Computed values

[CCSD(T) at the basis limit] insertion Sb(NH2) + H3Si–SiH2CH3 → H3Si–Sb(NH2)–SiH2CH3: insertion barrier height = -1.74 kJ/mol, net energy change from reactants to products = -184.86 kJ/mol
[CCSD(T) at the basis limit] the insertion of AlH into ClH2Si-Cl: insertion barrier height = 26.65 kJ/mol, net energy change from reactants to products = -176.60 kJ/mol
[CCSD(T) at the basis limit] insertion BCl + H3Si–SiH2Cl → H3Si–BCl–SiH2Cl: insertion barrier height = 28.39 kJ/mol, net energy change from reactants to products = -216.64 kJ/mol, singlet–triplet gap of the inserting species = 247.59 kJ/mol
[CCSD(T) (PySCF, jul-cc-pV(D+d)Z)] insertion Si(SiH3)2 + H3Si–OSiH3 → H3Si–Si(SiH3)2–OSiH3: insertion barrier height = -30.75 kJ/mol
[CCSD(T) at the basis limit] σ-bond insertion of SiH2 into ClH2Si–Cl: insertion barrier height = -6.19 kJ/mol, net energy change from reactants to products = -212.21 kJ/mol
[ωB97M-V (Psi4)] insertion GeH2 + H3C–SnH3 → H3C–GeH2–SnH3: insertion barrier height = 40.33 kJ/mol
[CCSD(T) at the basis limit] the insertion of Al(OH) into H3Si-SiH2Cl: insertion barrier height = 98.55 kJ/mol, net energy change from reactants to products = -65.67 kJ/mol, singlet–triplet gap of the inserting species = 295.92 kJ/mol
[CCSD(T) at the basis limit] insertion SiHF + H3Ge–OH → H3Ge–SiHF–OH: insertion barrier height = -47.19 kJ/mol, net energy change from reactants to products = -293.68 kJ/mol